Calculated properties

According to DFT-r2SCAN, Ti4CoPd3 in P4/mmm has a CIELAB lightness L* of 74, an a* of 5, a yellowness (b*) of 1 and a chroma C* of 5.

At the r2SCAN+U level, Mn2Ge3O8 in C2/m shows a mean Bader charge on manganese atoms of 1.58 e, a mean Bader charge on germanium atoms of 2.51 e and a mean Bader charge on oxygen atoms of -1.34 e.

According to r2SCAN+U, TiV3O8 in Cc has a magnetization of 0.25 T.

According to r2SCAN+U, CuMgMn3O8 in C2/m has a dNN(Mn–O) of 1.88 Å, a dNN(Cu–O) of 1.99 Å and a dNN(Mg–O) of 2.00 Å.

At the DFT-r2SCAN level, SrCuCrS3 in Cmcm shows an a-axis hole effective mass of 0.41 m₀, a hole effective mass along the c axis of 1.9 m₀ and a hole effective mass along the b axis of 4.3 m₀.

According to DFT-r2SCAN, Ca2BiInO6 in R-3 has a stiffness matrix element C11 of 241 GPa, a stiffness matrix element C12 of 118 GPa, a stiffness matrix element C13 of 75.6 GPa, a stiffness matrix element C33 of 147 GPa, a stiffness matrix element C44 of 59.6 GPa and a stiffness matrix element C14 of -2.7 GPa.

At the DFT-HSE06 level, Rb2Y2PtO6 in C2/m shows a calculated bandgap energy of 4.0 eV.

At the DFT-r2SCAN level, PdAuGa4 in I41/amd shows a CIELAB lightness L* of 80, an a* of 10, a yellowness (b*) of -5 and a chroma C* of 12.